Computed values

HSE06 (partly with r²SCAN force constants) + T-matrix and Boltzmann transport predicts that Ta_i in GaAs (charge state +2, 3 unpaired electrons, free-carrier scattering neglected, defect concentration 1 × 10²⁰ cm⁻³, T = 300 K, RTA) (remark: the same calculation in r2SCAN missed its lab check on dopants that give free carriers; the defect's scattering is probably a little low; leaves out scattering by the defect's spin or reorientation) has a phonon frequency (below which 50% of the heat is carried) of 1.4 THz and a phonon mean free path (below which 50% of the heat is carried) of 180 nm.

HSE06-D3(BJ)//r²SCAN+rVV10 predicts that the etch step (*NH)SiF2(CH3) + HF(g) + H2O(g) → *NH2 + H2O(g) + SiF3(CH3)(g) (HF breaking the last Si-N back bond, with H2O as the proton's relay) on OH-terminated SiO2(101) (α-cristobalite, single silanols, 4.9 OH nm⁻²) (1.63 nm² surface cell) has a calculated gap of the thin slab with its surface states (before the step) of 6.91 eV, a highest occupied level of the slab (before the step, relative to vacuum) of -8.00 eV, a lowest unoccupied level of the slab (before the step, relative to vacuum) of -1.09 eV, a calculated gap of the thin slab with its surface states (after the step, with any gaseous product gone) of 6.23 eV, a highest occupied level of the slab (after the step, with any gaseous product gone, relative to vacuum) of -7.50 eV and a lowest unoccupied level of the slab (after the step, with any gaseous product gone, relative to vacuum) of -1.27 eV.

HSE06 on r²SCAN geometries gives C on Ge's site at the 90° Shockley partial in Ge [Fd-3m] (Burgers vector 1/6⟨112⟩, line along ⟨110⟩, glide plane (111), core structure: glide set, with the single-period reconstruction, one defect per 16.1 Å of line) (remark: the same calculation in r2SCAN missed its lab check in Si; an electronic state is unsure) a binding energy to the dislocation (positive if they attract, Fermi level 0.04 eV above the valence band) of 0.87 eV and a binding energy to the dislocation (positive if they attract, Fermi level 0.61 eV above the valence band) of 0.87 eV.

PBEsol on r²SCAN geometries gives Ni_i in hexagonal Hf [P63/mmc] (remark: not checked against measurements) a solution energy (against bulk Ni) of 1.20 eV.

r²SCAN gives Cd_Ti in tetragonal SrTiO3 [I4/mcm] (total magnetic moment 0 μB for q = 0 and 1 μB for q = -1) (remark: one charge is never the lowest (negative U); one vibration describes it poorly; depends on the cell's size; may include a distortion of the host itself; such values missed their lab check) an effective phonon energy (charge 0, along the 0/-1 configuration coordinate) of 58 meV and an effective phonon energy (charge -1, along the 0/-1 configuration coordinate) of 21 meV.

HSE06 on r²SCAN geometries gives an O atom (bonded to 1 Ga and 3 Zn; 3.94 Å from the defect) at an O vacancy holding two H (charge +2; as one H on metal and a hydroxyl; the missing O was bonded to 1 Ga and 3 Zn; nearest metals Ga at 1.7 Å, Zn at 2.3 Å, Zn at 2.8 Å, Zn at 3.0 Å and Zn at 3.4 Å) in gallium zinc oxide (amorphous, 1 Ga per 2 Zn) (remark: such values missed their lab check; a learned potential made the glass) a quadrupole coupling C_Q of ¹⁷O of 2.79 MHz.

r²SCAN ΔSCF gives the O atom (of those within 4 Å) whose 1s level changes most at an O vacancy (charge 0) in non-crystalline In–Ga–Zn oxide with [In]:[Ga]:[Zn] = 4:2:3 (remark: not checked against measurements; a learned potential made the glass; some sites may ionize in a larger cell; some sites include a lasting rearrangement of the glass) a core-level O 1s binding-energy shift (relative to its element's mean in the defect-free film, mean over 23 sites) of -0.21 eV, a core-level O 1s binding-energy shift (relative to its element's mean in the defect-free film, lowest of 23 sites) of -0.91 eV, a core-level O 1s binding-energy shift (relative to its element's mean in the defect-free film, highest of 23 sites) of 0.36 eV, a scatter (1σ) of the core-level O 1s binding-energy shift (over 23 sites) of 0.33 eV, a core-level O 1s binding-energy shift (relative to its element's mean in the defect-free film, mean over the 3 sites where it's bonded to 2 In, 1 Ga and 1 Zn) of -0.18 eV and a core-level O 1s binding-energy shift (relative to its element's mean in the defect-free film, mean over the 4 sites where it's bonded to 3 In and 1 Zn) of -0.13 eV.

r²SCAN-D4//ωB97X-D3(BJ) gives the pre-reactive complex for the protonolysis reaction WCl5 + CH3CH2OH → W(CH3CH2O)Cl4 + HCl in the gas phase (doublet state) (remark: not checked against measurements; strong spin-orbit coupling is left out) an enthalpy at 298 K relative to the separated reactants of -84.7 kJ/mol.

RPBE//r²SCAN+rVV10 predicts that the reaction NH3(g) → NH2* + H* (dissociative adsorption) at two bonded surface atoms (bare C and bare C) on otherwise H-covered diamond(110) (1.07 nm² cell) (remark: r2SCAN+rVV10 missed its lab check on barriers) has an activation barrier (from the adsorbed state) of 1.54 eV, a transition-state energy (relative to the separated reactants) of 1.55 eV and a reverse barrier of 2.72 eV.

HSE06 on r²SCAN geometries gives an O atom (bonded to 2 Ga and 2 Zn at 1.85 to 2.32 Å) in gallium zinc oxide (amorphous, 1 Ga per 1 Zn) (quenched structure 8, no defects) (remark: such values missed their lab check; a learned potential made the glass) a quadrupole coupling C_Q of ¹⁷O of 4.76 MHz.

r²SCAN on HSE06 geometries gives Mg on Ga's site next to Si on Ga's site in beta-Ga2O3 [C2/m] (charge +1, spin 1/2, on the Ga site with 4 O at a mean 1.84 Å and the Ga site with 6 O at a mean 2.00 Å, about C1 symmetry) a net spin on all the Ga atoms of -0.02 electrons, a net spin on all the Mg atoms of 0.00 electrons, a net spin on all the O atoms of 1.02 electrons and a net spin on all the Si atoms of 0.00 electrons.

harmonic transition-state theory on rev-vdW-DF2 predicts that CH3OH* dissociation into CH2OH* + H* on the Ir(111) surface at an acac coverage of 1.9 nm⁻² (1.61 nm² cell, acac: acetylacetonate) (remark: this method missed its lab check on clean surfaces' barriers; any barrier to entering the layer is left out) has a log10 of the reaction probability per collision from the gas (300 °C, if the layer doesn't block it) of -2.1.